Simulation summary

Sc$_3$BiS$_6$ (#11) | hybrid DFT (HSE06) | shortest distance between two atoms: 2.515 Å
Ti$_2$TaW$_2$N$_5$ (#156) | DFT (r2SCAN) | lattice constant a: 2.893 Å | lattice constant c: 13.97 Å